First-principles data

- ZrTi2Te6 (space group P-31m), sheet, 2 layers: r2SCAN+rVV10 cleaving energy 0.36 J/m²
- triclinic AuAsS₄ (space group P1̄, #2), neutral V_Au (site 1 of 2), 36-atom cell: TASK total magnetization of the cell 0.997 Bohr magnetons, largest single-site spin moment (m_max) 0.255 Bohr magnetons
- LiNbO3-type zinc metagermanate (space group R3c, #161), Fe_Zn, 1 in 8: r²SCAN (remark: doubtful: the run may have ended in a false, metastable or unconverged electronic or spin state) total magnetization of the cell 4.074 Bohr magnetons
- tetragonal silver copper aluminum telluride (AgCuAl₂Te₄) (space group I4̄2m, #121), (100) surface, 6.1 Å film: N12 E_vac − E_VBM 4.81 eV
- monoclinic intermetallic La₃Cu₂Al₃ (space group P2₁/m, #11), Zn_Cu, 1 in 8: sX-LDA DOS near EF (about ±0.4 eV) 0.692 states/eV per atom
- KFeFCl2 (space group P4/mmm), Br substituting for F, 1 in 6: PBE0 calculated E_LUMO − E_HOMO 4.534 eV, total magnetization of the cell 0.000 Bohr magnetons, largest single-site spin moment (m_max) 3.554 Bohr magnetons
- manganese palladium telluride (MnPdTe₄), film with its surfaces parallel to the (010) planes, about 8 Å thick ({11-20} on the underlying hexagonal axes), with Cd for the outermost Mn: HSE12s largest single-site spin moment (m_max) 4.061 Bohr magnetons
- tetragonal intermetallic La₂AuZn₄Al₃ (space group P4̄m2, #115): BEEF-vdW DOS near EF (about ±0.4 eV) 0.495 states/eV per atom
- rhombohedral lanthanum rhodium germanide (La₂Rh₃Ge) (space group R3̄m, #166), neutral V_La, 24-atom cell: HSE DOS near EF (about ±0.4 eV) 0.411 states/eV per atom
- Mg6MnGa2, (10-10) film, about 14 Å thick (on the ordered crystal's own axes): r²SCAN (remark: not the ground state) magnetization M 0.41 μB/atom
- monoclinic Al₂In₂Sc₄ON₇ (space group Cm, #8), middle pair: vdW-DF-cx (remark: doubtful: it includes the strain energy of another functional's geometry) defect–defect interaction energy (negative if attractive) 0.342 eV
- orthorhombic potassium vanadium chloride (KVCl₆) (space group Imm2, #44): r²SCAN (remark: doubtful) electron band mass 1.76 m_0